First-principles data

r2SCAN gives Ni₂FeP₂ (space group P3m1) a volume of 11.9 Å³ per atom.

r2SCAN, from the optical spectrum predicts that Pd₃Ti (space group P6₃/mmc) has a plasma energy of the free electrons of 2.84 eV.

r2SCAN+rVV10 predicts that potassium tetrabromoaluminate (space group I4₁/a) has a lowest optical vibration of 28 cm⁻¹, a highest vibration at Γ, with the longitudinal shift of 425 cm⁻¹ and a total width of the hyperbolic ranges of 95 cm⁻¹.

r2SCAN predicts that OsSn2 (space group I4/mcm) has a density of 11.94 g/cm³, a cohesive energy of 4.70 eV/atom and a states at Fermi level of 0.385 per eV per atom.

r2SCAN predicts that KAs₄O₆N₃ (space group P6/mmm) has an electronic permittivity of 3.39.

HSE06 gives kyawthuite (bismuth antimonate) (space group C2/c) a theoretical least direct gap of 4.39 eV, a theoretical band gap with spin-orbit coupling of 4.07 eV, a density of 8.26 g/cm³ and an energy above competing phases of -68 meV/atom.

PBEsol gives Sn₂Hg₂Sr (space group I4/mmm) (wavelength: 800, thickness: 10) a chroma C* of 2, a share of sunlight that a flat surface absorbs of 34 %, a transmittance of daylight through a film 10 nm thick of 19 %, a width of the hyperbolic range of photon energy of 0.40 eV and a contrast of the reflectance between polarisations at 800 nm of 1 points.

r2SCAN gives Zn₂CuYO₄ (space group P-3m1) a formation energy of -2.08 eV per atom.